AlB7As8 in Pmm2 was studied in rev-vdW-DF2, where its electron effective mass equals 0.32 m_e.